{"formula": "Pd₂Te₃", "sg": "P3̄m1", "xc": "r²SCAN+rVV10", "Pd c-axis RMS displacement at 298 K [Å]": 0.097, "rms thermal displacement of Pd atoms normal to the c axis at 298 K [Å]": 0.100, "Te c-axis RMS displacement at 298 K [Å]": 0.106, "rms thermal displacement of Te atoms normal to the c axis at 298 K [Å]": 0.099}